Crystal, Functional, Separation between the metal and substrate slabs [angstrom]
Pd(001)/In2O3(01−12) (corundum type) interface, r2SCAN+rVV10, 2.04
Ni(111)/rhombohedral perovskite-type LaAlO3(10−10) interface, r2SCAN+rVV10, 1.29